Calculated properties

When Al on Si's site next to a vacancy of C in 4H-SiC (P63mc) (4H polytype, charge -1, on the C site with 4 Si at 1.88 to 1.90 Å and the Si site with 4 C at 1.88 to 1.89 Å, atom: Si with 3 C at 1.88 to 1.94 Å, 1.9 Å from the defect) is calculated with DFT-r2SCAN (remark: the ground state's spin is unsure; the vacancy's electrons may be shared out unevenly), the Si Bader charge q (ground state) is 1.53 e and the Si Bader charge variation ΔQ with respect to the perfect lattice is -1.20 e.